Calculated properties

Crystal  Symmetry  Case  lab value  Theory  Remark  Result
NaSbN2  R-3m  -  -  SCAN  -  hole effective mass mh* harmonically averaged over directions 1.768 m0
MgZn2O3  I-4m2, no. 119  -  -  PBEsol  -  hole effective mass mh* harmonically averaged over directions 0.676 m0
GeSiC2  P-6m2, no. 187  -  -  PBE+D3  -  hole effective mass mh* harmonically averaged over directions 0.551 m0
zinc-blende ZnSe  F-43m  +0.75% biaxial strain in the (001) plane  unstrained ZnSe (zincblende, F-43m): hole mass = 0.6 m_e  PBE  -  hole effective mass mh* harmonically averaged over directions 0.230 m0; E_strained − E_unstrained 0.606 meV/atom; average of the two in-plane principal stresses (tension taken as positive) 0.541 GPa
InGaN2  P3m1, no. 156  -  -  LDA (VWN)  -  hole effective mass mh* harmonically averaged over directions 0.166 m0
rock-salt CaS  Fm-3m  +1.5% biaxial strain in the (001) plane  -  PBEsol  -  hole effective mass mh* harmonically averaged over directions 0.481 m0; VRH shear modulus G 39.77 GPa; isotropic Young's modulus in the Voigt–Reuss–Hill (VRH) scheme 96.31 GPa; E_strained − E_unstrained 4.523 meV/atom; average of the two in-plane principal stresses (tension taken as positive) 2.098 GPa
α-LiAlO2  R-3m, no. 166  +1.6% (11-20) biaxial strain, out-of-plane dimension fixed  -  r²SCAN  doubtful  hole effective mass mh* harmonically averaged over directions 1.737 m0
Ca3SbCl3  Pm-3m, no. 221  -  -  LDA  -  hole effective mass mh* harmonically averaged over directions 0.306 m0; VRH shear modulus G 25.17 GPa; isotropic Young's modulus in the Voigt–Reuss–Hill (VRH) scheme 62.19 GPa; second-order elastic constant C11 96.28 GPa; second-order elastic constant C12 10.58 GPa
In3AlN4  R-3m, no. 166  -  -  LAK  doubtful  hole effective mass mh* harmonically averaged over directions 0.699 m0
Li2O  Fm-3m, no. 225  -  -  PBE  -  hole effective mass mh* harmonically averaged over directions 1.339 m0
C  Fd-3m, no. 227  +1.6% strain along [001], no Poisson relaxation  unstrained C (diamond, Fd-3m): hole mass = 1.1 m_e (300 K)  PBE  -  hole effective mass mh* harmonically averaged over directions 0.342 m0
B3 AlAs  -  ε_biax = -1% in the (111) plane  -  PBEsol  -  hole effective mass mh* harmonically averaged over directions 0.239 m0; E_strained − E_unstrained 2.374 meV/atom; average of the two in-plane principal stresses (tension taken as positive) -1.632 GPa
quartz (SiO2)  P3221, no. 154  -  -  LDA  doubtful  hole effective mass mh* harmonically averaged over directions 3.060 m0
rhombohedral BaTiO3  R3m  -  -  PBE  doubtful  hole effective mass mh* harmonically averaged over directions 1.224 m0
YAlN2  P3m1, no. 156  ε_biax = -1% in the (0001) plane  -  PBEsol  -  hole effective mass mh* harmonically averaged over directions 1.438 m0; VRH shear modulus G 40.82 GPa; isotropic Young's modulus in the Voigt–Reuss–Hill (VRH) scheme 111.8 GPa; second-order elastic constant C11 208.7 GPa; second-order elastic constant C12 93.62 GPa
HfNiGe  F-43m  -3.6% biaxial strain in the (001) plane  -  PBEsol  -  hole effective mass mh* harmonically averaged over directions 0.508 m0; E_strained − E_unstrained 42.83 meV/atom; average of the two in-plane principal stresses (tension taken as positive) -12.29 GPa